Simulation summary

According to r²SCAN, Li₂Pd (#191) has a lowest optical phonon at the zone centre (negative if imaginary) of -111.9 cm⁻¹. According to r²SCAN, Mg3ZnO4 (Pm-3m) has a lowest optical phonon at the zone centre (negative if imaginary) of 190.5 cm⁻¹ and a mean electronic relative permittivity of 3.434.